Within DFT-r2SCAN, LaPt2InSi (space group P4/nmm) is found to have an interband ε2 (3 eV) of 8.5 and an interband ε2 (5 eV) of 8.9.
Within DFT-r2SCAN, Mg2TiRh4Sn (space group P4/mmm) is found to have an interband ε2 (0.5 eV) of 24, an interband ε2 (0.75 eV) of 28, an interband ε2 (1 eV) of 26, an interband ε2 (1.25 eV) of 24, an interband ε2 (1.5 eV) of 22 and an interband ε2 (2 eV) of 21.
Co3Pd (space group I4/mmm, tetragonal) was studied in DFT-r2SCAN, where its interband ε2 (3 eV) equals 13 and its interband ε2 (5 eV) equals 6.6.
Within r2SCAN+rVV10, BaPdScSe3 (space group P21/m) is found to have an interband ε2 (3 eV) of 6.9 and an interband ε2 (5 eV) of 6.3.
Within DFT-r2SCAN, NiPdAl (space group P4/nmm) is found to have an interband ε2 (0.5 eV) of 29, an interband ε2 (0.75 eV) of 38, an interband ε2 (1 eV) of 24, an interband ε2 (1.25 eV) of 16, an interband ε2 (1.5 eV) of 13 and an interband ε2 (2 eV) of 18.
Y3Pd3Cu (space group Imm2, orthorhombic) was studied in DFT-r2SCAN, where its interband ε2 (3 eV) equals 12 and its interband ε2 (5 eV) equals 5.9.
Y4Rh3Ga16 (space group P4/mmm, tetragonal) was studied in DFT-r2SCAN, where its interband ε2 (3 eV) equals 18 and its interband ε2 (5 eV) equals 9.2.
Ca2RuAl3 (space group P63/mmc) was studied in DFT-r2SCAN, where its interband ε2 (0.5 eV) equals 57, its interband ε2 (0.75 eV) equals 47, its interband ε2 (1 eV) equals 26, its interband ε2 (1.25 eV) equals 19, its interband ε2 (1.5 eV) equals 17 and its interband ε2 (2 eV) equals 19.
Within r2SCAN+rVV10, HfPoS (space group P3m1) is found to have an interband ε2 (0.5 eV) of 0.39, an interband ε2 (0.75 eV) of 3.2, an interband ε2 (1 eV) of 13, an interband ε2 (1.25 eV) of 28, an interband ε2 (1.5 eV) of 23 and an interband ε2 (2 eV) of 4.2.
Within DFT-r2SCAN, Mg2ZnGa5 (space group Pbam, orthorhombic) is found to have an interband ε2 (3 eV) of 8.1 and an interband ε2 (5 eV) of 1.9.
La2PtGa7 (space group P4mm, tetragonal) was studied in DFT-r2SCAN, where its interband ε2 (3 eV) equals 17 and its interband ε2 (5 eV) equals 8.1.
Ca2NiIn3 (space group Pmm2, orthorhombic) was studied in DFT-r2SCAN, where its interband ε2 (0.5 eV) equals 42, its interband ε2 (0.75 eV) equals 37, its interband ε2 (1 eV) equals 18, its interband ε2 (1.25 eV) equals 16, its interband ε2 (1.5 eV) equals 22 and its interband ε2 (2 eV) equals 19.
MgAg3Zn8 (space group P3m1, trigonal) was studied in DFT-r2SCAN, where its interband ε2 (3 eV) equals 13 and its interband ε2 (5 eV) equals 3.2.
V2Co2Zn (space group P4/mbm) was studied in DFT-r2SCAN, where its interband ε2 (0.5 eV) equals 75, its interband ε2 (0.75 eV) equals 46, its interband ε2 (1 eV) equals 40, its interband ε2 (1.25 eV) equals 38, its interband ε2 (1.5 eV) equals 40 and its interband ε2 (2 eV) equals 35.
Within DFT-r2SCAN, Sr6In5Sn (space group Cmmm, orthorhombic) is found to have an interband ε2 (3 eV) of 5.9 and an interband ε2 (5 eV) of 4.5.
Within DFT-r2SCAN, CaPtGe2 (space group Cmcm) is found to have an interband ε2 (0.5 eV) of 46, an interband ε2 (0.75 eV) of 29, an interband ε2 (1 eV) of 22, an interband ε2 (1.25 eV) of 18, an interband ε2 (1.5 eV) of 12 and an interband ε2 (2 eV) of 9.0.